- baddeleyite-type HfO2, Lu substitutional on Hf complexed with a Nb substitutional on Hf, charge +1, spin 1/2, about C1 symmetry, nucleus: O with 1 Nb at 1.89 Å, 1 Hf at 2.21 Å and 1 Lu at 2.21 Å, 2.85 Å from the atom with the most spin: HSE06 net p spin on the atom (in its PAW sphere) 0.021 electrons